crystal, method, result
*CH₂CHC(O)CHCHCHC + *O → *CH₂CHC(O)CHCCHC + *OH on Rh(111), rev-vdW-DF2, C-H distance in the transition state (breaking bond) 1.61 Å; H-O distance in the transition state (forming bond) 1.09 Å; magnitude of the transition state's imaginary frequency (rigid slab) 642 cm-1; net Bader charge on the adsorbate in the transition state -1.37 e; zero-point correction to the forward barrier -0.17 eV
decomposition of surface-bound cyclo[C(C(C)(CH₃))CHCHC(C)CHCH] to adsorbed cyclo[C(C(C)(CH₃))CHCC(C)CHCH] and adsorbed H over Ru(10-11), rev-vdW-DF2, C-H distance in the transition state (breaking bond) 1.65 Å; magnitude of the transition state's imaginary frequency (rigid slab) 884 cm-1; net Bader charge on the adsorbate in the transition state -1.47 e; zero-point correction to the forward barrier -0.14 eV